Computed values

Gd2SnO5 (1 1 0) (Pnma) / DFT (r2SCAN) / surface energy 1.03 J/m²
K2CuCl5 (1 1 0) (Pnma) / r2SCAN+rVV10 / surface energy 0.25 J/m²
antiferroelectric PbZrO3 (1 2 0) / DFT (r2SCAN) / surface energy 0.84 J/m²
SrCuScTe3 (Cmcm), (001) surface / r2SCAN+rVV10 / surface energy 0.58 J/m²
La2In3Sn3 (1 1 3) (P4mm) / DFT (r2SCAN) / surface energy 0.68 J/m²
CaBi2Ta2O9 (Cmc21), (110) surface / DFT (r2SCAN) / surface energy 1.09 J/m²
Zn5TeSe4 (R3m), (11-20) surface / DFT (r2SCAN) / surface energy 0.36 J/m²
CaZn7Te8O32 (1 0 0) (C2) / DFT (r2SCAN) / surface energy 1.56 J/m²